* Ag1 Cd1 Na1 S1 Se1 (space group P3m1), superlattice period 1 + 1: PET-OMAD-S (machine-learned potential) volume per atom 22.3 A^3/atom
* Co1 Ni1 Sc2 Zn2 (space group Pmma), superlattice period 2 + 2: DFT (PBEsol) volume per atom 14.4 A^3/atom